Simulation summary

compound; system; functional; remark; result
bixbyite Y2O3; complex formed by the O self-interstitial and the O self-interstitial (O_{i}–O_{i}), q = -2, point group C1; r²SCAN; -; "d_min(O–O) at the defect 1.484 Å; mean O–Y bond length (4 bonds, defect O atom nearest to Y) 2.203 Å; total spin moment m_spin 0 Bohr magnetons"
bare hexagonal La2O3(0001) surface; "surface O atom (bonded to O and 4 La; 2.3 Å below the adsorbate-free surface's top heavy atom) beside reacted XeF2 (split into Xe (on La) and 2 × F (on La)), coverage = 0.83/nm2"; r²SCAN+rVV10; other products may be lower; "interatomic distance between bonded O atoms 1.46 Å; shortest O-La bond distance 2.50 Å; largest bond length d(O–La) 3.00 Å"